compound; space group; system; functional; mean LTC at 300 K (phonon Boltzmann equation, machine-learned force field) [W/(m K)]; maximum directional lattice thermal conductivity κ_lat at T = 300 K (BTE with MLIP force constants) [W/(m K)]; smallest principal value of the MLIP-based BTE lattice thermal conductivity tensor at 300 K [W/(m K)]; κ_L anisotropy (max/min) at 300 K from the phonon BTE with an ML potential; average lattice thermal conductivity without isotope scattering at 300 K from the Boltzmann transport equation with a machine-learned interatomic potential [W/(m K)]; mean ratio of phonon linewidth to phonon frequency at 300 K from the Boltzmann equation with MLIP force constants [%]
Pt₂GeP₂Se; Pc, #7; temperature: 300; Boltzmann equation in PET-MAD, on a structure that the potential relaxed and DFT didn't; 24.82; 26.82; 23.54; 1.14; 25.41; 0.33